First-principles data

## SrAgRhGe2 (I4/mmm), random alloy
r2SCAN results
average volume per atom: 20 Å^3/atom

## beta-Li3PO4, point defect Na_Li, 2a site, fractional coordinates 0, 0.16, 0, growth limit where the defect forms most readily
r²SCAN with HSE06 band edges results
formation energy in the 0 charge state with the Fermi level at the valence band maximum: 0.27 eV

## LaRhS3 (Pnma), (100) surface, ending in half a plane of S over La, from the bulk band edges
r2SCAN results
E_vac − E_VBM: 5.5 eV

## MoxTa1−xSe2 (x = 0.5) (#194), chemically disordered alloy
r²SCAN+rVV10 results
ΔE_mix: 4.2 meV atom⁻¹
symmetric Margules parameter W: 0.051 eV per shared site
spin magnetisation per atom: 0.00 μB per atom
density: 7.64 g/cm^3
(V − V_Vegard)/V_Vegard: -0.4 %